{"formula": "gallium nitride (GaN)", "case": "As on the N site neighboring Be on the Ga site (As_N–Be_Ga), charge +1, Cs symmetry, local vibrational mode: the 6th highest of 7, in a phonon gap", "xc": "DFT (r2SCAN)", "remark": "the structure may be metastable in r2SCAN; the structure changed as it relaxed", "kinetic energy distribution (KED) fraction for the more strongly contributing of 2 N atoms located 1.70 Å from the defect Be": 0.22, "mode kinetic energy fraction on N at 1.70 Å from the defect Be atom (lower value of 2 such neighbors)": 0.20, "mode kinetic energy fraction on the defect Be": 0.20, "fractional contribution to the kinetic energy of the mode from one arsenic atom located 2.31 Å from the defect beryllium": 0.05, "fractional contribution to the kinetic energy of the mode from one nitrogen atom located 1.71 Å from the defect beryllium": 0.03}
{"formula": "the reaction Ir(cod)(Cp)* + O* → Ir(Cp)* + cyclo[CH(O)CH2CH2CHCHCH2CH2CH]* on Ir(211)", "case": "cod: 1,5-cyclooctadiene", "xc": "rev-vdW-DF2", "remark": "the saddle is only one stage's, and another may be higher; the barrier may be far too high, as the path may not begin at the reactant's lowest pose; DFT didn't follow the whole path", "Ir-C bond length in the transition state (breaking bond) [Å]": 2.16, "C–O distance in the transition state, forming bond [Å]": 2.16, "magnitude of the imaginary vibrational wavenumber at the saddle point, slab kept rigid [cm^-1]": 231, "net atomic Bader charges summed over the adsorbate in the transition state [e]": -0.47, "ZPVE correction to the forward barrier height [eV]": -0.14}
{"formula": "a-In-Ga-O (cation ratio In:Ga = 3:1)", "case": "In atom (bonded to 5 O; 3.87 Å from the defect) at interstitial H (charge -1; as H on metal; nearest metals Ga at 1.7 Å, In at 2.0 Å, Ga at 2.6 Å, In at 3.6 Å and Ga at 3.7 Å)", "xc": "LAK on r2SCAN geometries", "remark": "such values missed their lab check, which had only other elements; a learned potential made the glass; usually not the lowest form at this charge; the sign means little, as η is near 1", "¹¹⁵In quadrupolar coupling constant C_Q [MHz]": 105}
{"formula": "am-HfO₂ with a surface OH concentration of 6.7 per nm²", "case": "surface O atom (bonded to 2 Hf, and to C of the adsorbate; 2.3 Å below the adsorbate-free surface's top heavy atom) beside intact adsorbed CF2, surface coverage 0.84 nm⁻²", "xc": "r2SCAN+rVV10", "remark": "one small patch, and a learned potential made the glass; partly dissociated, with a bond stretched by over 18%; at best metastable, as a reacted form is lower; a bond of the surface opens", "minimum bond distance r_min(O–Hf) [Å]": 2.15, "largest bonded O–Hf distance [Å]": 2.28, "d(O–C_ads) [Å]": 1.35}
{"formula": "CoSi₂(111) with Si–Co–Si trilayer termination and 8.2 Br atoms nm⁻² adsorbed on the initially clean surface", "case": "1.10 nm² surface cell", "xc": "RPBE//r2SCAN+rVV10", "Φ [eV]": 5.25, "Δφ vs. the unmodified surface [eV]": 0.20}
{"formula": "aluminum nitride (AlN)", "case": "Be on the Al site neighboring S on the N site (Be_Al–S_N), charge +1, spin 1/2, about Cs symmetry, nucleus: N with 4 Al at 1.89 to 1.90 Å, 2.89 Å from the atom with the most spin, mean of 2 alike", "xc": "PBEsol on HSE06 geometries", "¹⁴N Fermi contact hyperfine constant [MHz]": 2.50, "axial part b of the ¹⁴N hyperfine interaction (A∥ = a_iso + 2b) [MHz]": 3.04, "¹⁴N quadrupole coupling constant e²qQ/h [MHz]": 0.32, "spin density integrated over the atom's Voronoi cell [electrons]": 0.057}
{"formula": "HCO on Ru(101̄5) in the presence of preadsorbed EtCp (1.8 ligands/nm²)", "case": "surface cell area 1.69 nm²", "xc": "rev-vdW-DF2", "shortest C–Ru bond length between adsorbate and surface [Å]": 1.95, "shortest O–Ru bond length between adsorbate and surface [Å]": 2.11, "C-H bond length of the adsorbed species [Å]": 1.13, "C-O bond length of the adsorbed species [Å]": 1.29}
{"formula": "amorphous InGaZnO4 of low density (5.24 g/cm³)", "case": "O atom (bonded to 2 In and 1 Ga; to 3 In and 1 Ga without the defect; 2.87 Å from the defect) at an O vacancy with one H 3.9 Å away (charge -1; as H on metal; the missing O was bonded to 2 In and 1 Ga; the metals nearest to the vacant site are In at 1.6 Å, In at 2.0 Å, In at 2.9 Å, In at 3.5 Å and Ga at 3.5 Å)", "xc": "HSE06 on r2SCAN geometries", "remark": "such values missed their lab check; a learned potential made the glass; metals trap two of the electrons, and in HSE06 such forms are almost never as stable as charge +1", "¹⁷O quadrupole coupling constant (C_Q) [MHz]": 4.69}
{"formula": "1T-hafnium disulfide", "case": "Se on the S site (Se_S)", "xc": "r2SCAN+rVV10 with HSE06 band edges", "only stable charge state [e]": 0.00}
{"formula": "amorphous In-Ga-Zn-O (In:Ga:Zn = 1:4:1)", "case": "O atom (of those within 4 Å) whose 1s level changes most at an O vacancy holding one H (charge -1; with two electrons trapped on metals)", "xc": "HSE06 on r2SCAN geometries", "remark": "such values missed their lab check; a learned potential made the glass; some sites may ionize in a larger cell; some sites include a lasting rearrangement of the glass; most sites are probably less stable than at charge +1", "average magnitude of C_Q = e²qQ/h for ¹⁷O over the 6 sites with a bonding environment of 1 In and 2 Ga [MHz]": 4.65}
{"formula": "dissociation of adsorbed CH₃CH₂I into adsorbed CH₂CH₂I and H on F-precovered Rh(111) (9.9 F atoms per nm²)", "case": "surface cell area 1.01 nm²", "xc": "harmonic transition-state theory on RPBE//rev-vdW-DF2", "remark": "the barrier may be too high, as the path starts above the reactants' lowest state", "base-10 logarithm of the forward reaction rate constant in s⁻¹ at 200 °C": -3.5, "base-10 logarithm of the forward reaction rate constant in s⁻¹ at 300 °C": -0.8, "base-10 logarithm of the forward reaction rate constant in s⁻¹ at 400 °C": 1.0, "log10 of the backward rate constant in site⁻¹ s⁻¹ at 300 °C and unit coverages": 8.0}
{"formula": "ferroelectric Pca2_1 Hf₀.₅Zr₀.₅O₂(001) film sandwiched between Ta-terminated TaN(111) electrodes under short-circuit conditions", "case": "8 cation planes thick, ordered alloy, rock-salt TaN strained to fit the film, abrupt single-domain model, polarization counted from cubic fluorite, with 1 O added for each outermost cation at its top interface, polarized toward the top interface", "xc": "PBEsol on r2SCAN+rVV10 geometries", "remark": "the same calculation in HSE06 missed its lab check; an electrode reconstructed", "electron barrier height for polarization directed away from the interface [eV]": 0.82, "n-type SBH (polarization into the interface) [eV]": 0.63, "hole SBH at the interface on the tail side of the polarization vector [eV]": 3.23, "hole Schottky barrier height with polarization pointing toward the interface [eV]": 3.43}
{"formula": "gas-phase ligand exchange PtH(CH₃)(cod) + SiH₄ → PtH₂(cod) + SiH₃CH₃", "case": "cod: 1,5-cyclooctadiene", "xc": "transition-state theory with Eckart tunneling on ωB97M-V//ωB97X-D3(BJ)", "remark": "not checked against measurements", "log10 of the reaction efficiency k/k_coll at 100 °C in the high-pressure limit": -16.7, "log10 of the reaction efficiency k/k_coll at 200 °C in the high-pressure limit": -14.3, "log10 of the reaction efficiency k/k_coll at 300 °C in the high-pressure limit": -12.7, "log10 of the reaction efficiency k/k_coll at 400 °C in the high-pressure limit": -11.5}
{"formula": "Si₀.₅Ge₀.₅(100) surface with OH on the Si atom and H on the Ge atom of every dimer, on alternating sides of the dimer row", "case": "etch step (*GeH)(*Si)2Si(OH) + HF(g) + HF(g) → (*Si)2SiF(OH) + *GeH2 + HF(g) (HF breaking the Si-Ge dimer bond, with a second HF as the proton's relay), attack on the 2.47 Å bond of Si, initial distances to O, Si, Si and Ge of 1.66, 2.35, 2.36 and 2.47 Å respectively, 1.22 nm² slab cell", "xc": "r2SCAN+rVV10", "remark": "this method missed its lab check on barriers; a higher saddle may lie on the way; one random arrangement of the alloy", "activation energy E_a with respect to the adsorbed reactant state [eV]": 1.55, "ΔE‡ measured from the separated reactants [eV]": 0.09, "reverse activation barrier with respect to the adsorbed final state [eV]": 2.07}
{"formula": "zinc-blende GaAs", "sg": "F-43m", "case": "interstitial Fe, in its lowest form at each charge", "xc": "DFT (r2SCAN)", "relaxation volume in charge state +2 with the Fermi level at the valence band maximum [Å³]": 15.6, "relaxation volume for q = +2, E_F at the CBM [Å³]": 51.1, "formation energy shift per percent of tensile biaxial (001) strain, q = +2, at E_F = E_V [meV/%]": -81, "rate of change of the formation energy with uniaxial-stress tensile strain along [110], q = +2, Fermi energy at the valence band edge, lowest value over orientations [meV/%]": -45, "max. dE_f/dε over orientations (uniaxial stress ∥ [110], tensile ε > 0, q = +2, E_F = E_VBM) [meV/%]": -35}
{"formula": "additional La atom in porous low-k organosilicate (SiCOH) containing two CH3 groups for every three Si", "case": "midgap Fermi level", "xc": "DFT (r2SCAN)", "remark": "not checked against measurements; the glass is a bond-switching model; a higher charge may be more stable", "most stable charge state [e]": 1}
{"formula": "zinc-blende GaP", "sg": "F-43m", "case": "Pt on Ga's site, charge -2, spin 1/2, about Cs symmetry, nucleus: Pt with 4 P at 2.32 to 2.33 Å, part of the defect and with the most spin", "xc": "DD-PBE0 on HSE06 geometries", "remark": "transition-metal guests' couplings missed their lab check; the orbital term is left out, and may be large", "axial hyperfine parameter b for platinum-195 (defined by A∥ = a + 2b) [MHz]": 252}
{"formula": "an O vacancy with added N near the interface of orthorhombic HfO2(100) on amorphous SiO2", "case": "0.7 Å into the orthorhombic HfO2 from interface 1", "xc": "hybrid DFT (HSE06)", "remark": "one site in one model", "net spin moment, q = 0 [μ_B]": 1, "nearest-neighbour distance of the N atom (N–Hf), q = 0 [Å]": 2.089, "q_IAO(N), charge state 0 [e]": -0.68, "largest Hirshfeld-projected spin on any one atom, an N atom, charge state 0 [μ_B]": 0.74}
{"formula": "AlN, layered hexagonal, buckling suppressed by constraint, cation-site dopants In (4.17%) and Lu (4.17%)", "case": "zero stress, one Al₄₄In₂Lu₂N₄₈ special quasirandom structure (SQS)", "xc": "r2SCAN+rVV10", "remark": "not checked against measurements", "total energy difference with respect to the wurtzite phase [meV per formula unit]": 232.4}
{"formula": "(111)-twinned MnP-type NiSi with Si replaced by Cu at the twin boundary", "case": "areal solute density 0.88 atoms/nm²", "xc": "DFT (r2SCAN)", "remark": "not checked against measurements; the solute's site lies off the boundary plane", "lowest segregation energy relative to the same kind of site in bulk NiSi (negative if bound) [eV]": 0.08}
{"formula": "tetragonal rutile tin dioxide", "case": "Zn on the Sn site neighboring a vacant O site (Zn_Sn–Va_O), charge +1, spin 1/2, about Cs symmetry, nucleus: Sn with 6 O at 2.04 to 2.08 Å, 4.77 Å from the atom with the most spin, mean of 2 alike", "xc": "PBEsol on HSE06 geometries", "spin density integrated over the atom's Voronoi cell [electrons]": 0.000}
{"formula": "monoclinic ZrO2", "sg": "P21/c", "case": "Nb on Zr's site next to Si on Zr's site, charge 0, spin 1/2, about C1 symmetry, nucleus: O with 1 Nb at 2.00 Å and 2 Zr at 2.11 to 2.19 Å, 2.0 Å from the atom with the most spin", "xc": "PBEsol on HSE06 geometries", "isotropic ¹⁷O hyperfine constant A_iso [MHz]": 3.38, "¹⁷O anisotropic HFCC A_aniso (A∥ = A_iso + 2A_aniso) [MHz]": -3.98, "¹⁷O quadrupolar coupling constant C_Q [MHz]": -1.39, "spin density integrated over the atom's Voronoi cell [electrons]": 0.032}
{"formula": "cleavage of SiH₃Cl* into SiH₃* + Cl* on a NiSi₂(111) slab terminated by Si and pre-covered by 7.8 CO per nm²", "case": "surface cell area 1.15 nm²", "xc": "harmonic transition-state theory on optB88-vdW//rev-vdW-DF2", "remark": "the same calculation in rev-vdW-DF2 missed its lab check on clean surfaces' barriers; the surface itself rearranges; the layer rearranges into a lower form than its reference; an adsorbed state may be short-lived; the layer has a lower arrangement that the search missed; counts from the reactant's rearranged layer; the top may be too high, as its layer is in a higher form than the reactant's; the layer is metastable", "base-10 logarithm of the forward reaction rate constant in s⁻¹ at 200 °C": -1.9, "base-10 logarithm of the forward reaction rate constant in s⁻¹ at 300 °C": 0.5, "base-10 logarithm of the forward reaction rate constant in s⁻¹ at 400 °C": 2.1}
{"formula": "F interstitial in amorphous In-Ga-Zn-O (In:Ga:Zn = 1:3:2)", "case": "mean over 3 sites with 1 In + 1 Ga around the defect's anion", "xc": "hybrid DFT (HSE06)", "remark": "a learned potential made the glass; not checked against measurements; a lower hop is often missed; one hop doesn't show how mobile it is", "minimum migration barrier for a single F hop in the -1 charge state [eV]": 1.05}